Calculations on AuSO₄ in P-1 with r²SCAN+rVV10 yield an elastic constant (C44) of 10.6 GPa, an elastic constant (C55) of 23.7 GPa, an elastic constant (C66) of 17.1 GPa, an elastic constant (C14) of 0.1 GPa, an elastic constant (C15) of -4.4 GPa and an elastic constant (C16) of -3.0 GPa.
Calculations on Co₅Pd in C2/m with r2SCAN meta-GGA yield an elastic constant (C46) of 1.9 GPa.